First-principles data

Task: estimate the hybrid DFT (HSE06) result for a W_B center in zinc blende BP (charge state q = 0, spin S = 1/2) (remark: rough, as its electronic state depends on the k-points; the force constants are rough).
Answer: W–P stretching force constant for the 4 nearest P neighbors 20.6 eV/Å²